Crystal & Space group & Theory & Electron drift velocity v$_d$ at E = 20 kV/cm [10⁷ cm/s] \\
\hline
CuMg2AlTe4 & I-42m & ensemble Monte Carlo (on r2SCAN's valleys corrected by HSE06) & 0.952 \\
Ag2O3 & Fdd2 & ensemble Monte Carlo (on r2SCAN's valleys corrected by HSE06) & 0.237 \\
chalcopyrite CuBSe2 & I-42d & ensemble Monte Carlo (on r2SCAN's valleys corrected by HSE06) & 0.989 \\